Q: What does r²SCAN give for RhSn2 in Cmce, #64 (ε_biax = +2% in the (010) plane)?
A: The longest Rh–neighbour distance in the first coordination sphere is 2.958 Å and the lattice strain perpendicular to the (010) planes is -1.569 %.

Q: What does r²SCAN give for Cd2LaRh in Cmcm, #63?
A: The longest Rh–neighbour distance in the first coordination sphere is 3.154 Å.

Q: What does HSE06+D3 give for HRhS2 in Pmn2_1, #31 (ε_biax = +1.6% in the (010) plane)?
A: The longest Rh–neighbour distance in the first coordination sphere is 2.408 Å and the lattice strain perpendicular to the (010) planes is -1.819 %.

Task: estimate the r²SCAN result for Sc2CoRh3Sn2 in Fmmm.
Answer: longest Rh–neighbour distance in the first coordination sphere 3.035 Å

Task: estimate the r²SCAN result for B31 rhodium monogermanide.
Answer: longest Rh–neighbour distance in the first coordination sphere 2.557 Å

Task: estimate the GGA-PBEsol result for Rh3Co13 in Cmm2 (+2% biaxial strain in the (010) plane).
Answer: longest Rh–neighbour distance in the first coordination sphere 2.701 Å and lattice strain perpendicular to the (010) planes -1.301 %

Task: estimate the GGA-PBEsol result for Rh3Ni7 in C2/m, #12 (ε_biax = +2% in the (100) plane).
Answer: longest Rh–neighbour distance in the first coordination sphere 2.618 Å and lattice strain perpendicular to the (100) planes -1.304 %